La8N4S3Se3 [Pm, monoclinic], -1.5% biaxial strain in the (001) plane by CHGNet 0.3.0 (machine-learned potential) -> energy relative to the unstrained cell 2.463 meV/atom, mean in-plane stress, positive in tension -1.014 GPa
Cu3TeS3Cl [R3m, rhombohedral], -0.8% biaxial strain in the (0001) plane by SevenNet-0 (machine-learned potential) -> energy relative to the unstrained cell 0.512 meV/atom, mean in-plane stress, positive in tension -0.474 GPa